Calculated properties

Task: estimate the HSE06 hybrid DFT result for NiRu$_2$Sc$_3$ in Cmmm.
Answer: DOS near E$_F$ (about ±0.2 eV) 0.388 states/eV per atom

Q: What does DFT (PBEsol) give for VAgF$_6$ in C2/m (-1% [010] uniaxial strain) (remark: without LO-TO splitting)?
A: The top zone-centre optical mode is 621 cm⁻¹.

Task: estimate the DFT (PBEsol) result for Ga$_4$In$_2$NP$_4$As in P1 (-1% equibiaxial strain in (100)).
Answer: lowest optical phonon frequency at Γ (imaginary shown as negative) 61.61 cm⁻¹

Task: estimate the r2SCAN meta-GGA result for Co$_2$TaB$_2$ in I4/mmm (-1.5% equibiaxial strain in (110)).
Answer: atomic volume 9.3 Å^3/atom

Task: estimate the DFT (PBEsol) result for NiV$_2$In$_3$Se$_6$ in P$\bar{6}$2m.
Answer: theoretical band gap E$_g$ 0.00 eV

Q: What does TASK give for AlLaSeS in Pm?
A: The hole eff. mass (directional harmonic avg.) is 0.342 mₑ.

Task: estimate the HSE12s result for Nb$_5$W in C2/m.
Answer: theoretical band gap E$_g$ 0.00 eV

Q: What does r2SCAN meta-GGA give for thortveitite (Sc$_2$Si$_2$O$_7$) (under 6 GPa) (remark: without LO-TO splitting)?
A: The top zone-centre optical mode is 1192 cm⁻¹.

Task: estimate the DFT (PBEsol) result for ZnMg$_4$O$_5$ in Immm (under 2 GPa).
Answer: atomic volume 9.3 Å^3/atom

Task: estimate the MACE-MPA-0 (machine-learned potential) result for ZrBi$_2$CaO$_6$ in R3 (under 6 GPa).
Answer: atomic volume 14.8 Å^3/atom

Q: What does WC give for CaNa$_2$KH$_5$ in Immm?
A: The theoretical minimum vertical band gap is 3.005 eV.

Task: estimate the PET-OMat-S (machine-learned potential) result for MoWNbTa in F$\bar{4}$3m.
Answer: atomic volume 17.0 Å^3/atom

Q: What does DFT (PBEsol) give for perovskite TaKO$_3$?
A: The Poisson's ratio (Voigt–Reuss–Hill average) is 0.239, the polycrystalline longitudinal sound velocity is 7.330 km/s, the v$_t$ (polycrystal) is 4.291 km/s and the Debye temperature Θ$_D$ from the average sound velocity is 607.6 K.
Experimentally, it has a Poisson's ratio of 0.27 and a Debye temperature of 311 K (single crystal).

Task: estimate the PET-OMat-S (machine-learned potential) result for NiSn2 in Fm-3m.
Answer: polycrystalline longitudinal sound velocity 3.522 km/s, v$_t$ (polycrystal) 1.647 km/s and Debye temperature Θ$_D$ from the average sound velocity 201.0 K

Task: estimate the PET-OMAD-S (machine-learned potential) result for IrTa in I4$_1$/amd (remark: without LO-TO splitting).
Answer: top zone-centre optical mode 195 cm⁻¹

Task: estimate the N12 result for Ti$_2$NbHfN$_4$ in I4/mmm.
Answer: DOS near E$_F$ (about ±0.2 eV) 0.449 states/eV per atom

Q: What does SOGGA give for AuPtAg$_{10}$ in Fmmm (+1.5% equibiaxial strain in (100))?
A: The DOS near E$_F$ (about ±0.4 eV) is 0.282 states/eV per atom, the strain energy is 4.654 meV/atom and the direction-averaged in-plane stress σ$_{ip}$ (positive for tension) is 3.087 GPa.

Task: estimate the DFT-LDA result for HfY$_2$LaO in P4/mmm.
Answer: formation enthalpy -1.23 eV/atom

Task: estimate the DFT (PBEsol) result for KB2SbO6 in R-3 (remark: doubtful).
Answer: hole eff. mass (directional harmonic avg.) 3.234 mₑ

Task: estimate the r2SCAN meta-GGA result for SnGe$_3$S$_8$ in P1.
Answer: highest phonon frequency at q = 0 for the cell used in the calculation 428.1 cm⁻¹ and enthalpy of mixing ΔH$_{mix}$ from the P21 end members SnS$_2$ and GeS$_2$ -5.568 meV/atom

Task: estimate the DFT (PBEsol) result for CuCs$_5$Sb$_2$ in R$\bar{3}$m.
Answer: Debye temperature Θ$_D$ from the average sound velocity 98.84 K

Task: estimate the HSE06 hybrid DFT result for Rh$_2$YGeAs in I4mm.
Answer: formation enthalpy -1.11 eV/atom

Task: estimate the DFT (PBEsol) result for half-Heusler PtHfGe.
Answer: hole eff. mass (directional harmonic avg.) 0.317 mₑ, VRH shear modulus G 65.77 GPa, Hill Young's modulus E$_H$ 174.1 GPa, second-order elastic constant C$_{11}$ 227.3 GPa and second-order elastic constant C$_{12}$ 132.9 GPa

Q: What does LAK give for AlB$_2$N$_3$ in Imm2 (-0.5% [010] uniaxial strain)?
A: The atomic volume is 7.3 Å^3/atom.

Q: What does GLLB-SC give for Cd$_4$Zn$_2$SeTe$_5$ in P3m1 (-1.5% equibiaxial strain in (0001))?
A: The theoretical minimum vertical band gap is 1.048 eV.

Task: estimate the MACE-MPA-0 (machine-learned potential) result for SnCdO$_3$ in P2$_1$/m (-1.5% [010] uniaxial strain).
Answer: strain energy 1.606 meV/atom and tension-positive uniaxial stress -2.229 GPa

Q: What does DFT (PBEsol) give for SnIn$_2$S$_5$ in P1?
A: The total (electronic + ionic) dielectric constant is 10.4.

Task: estimate the DD-PBE0 result for wurtzite MgTe in P63mc (-3% uniaxial strain along [11-20], other dimensions held).
Answer: theoretical band gap E$_g$ 3.70 eV
Experiment gives unstrained MgTe (β, wurtzite, P63mc) a band gap of 3.49 eV (direct).

Q: What does GFN1-xTB (tight binding) give for GeSi$_6$C in R3m (+2.4% [1$\bar{1}$00] uniaxial strain, lateral dimensions fixed)?
A: The DOS near E$_F$ (about ±0.2 eV) is 0.105 states/eV per atom, the strain energy is 4.941 meV/atom and the tension-positive uniaxial stress is 3.178 GPa.

Task: estimate the HSE06 hybrid DFT result for Ba2 Lu1 O6 W1 in #12.
Answer: DOS near E$_F$ (about ±0.2 eV) 0.259 states/eV per atom

Task: estimate the DFT (PBEsol) result for GaSb in R-3m (-1% uniaxial strain along [0001]).
Answer: atomic volume 28.6 Å^3/atom

Q: What does HSE06 hybrid DFT give for MoN$_2$ in P6$_3$/mmc (under 5 GPa)?
A: The theoretical minimum vertical band gap is 1.655 eV.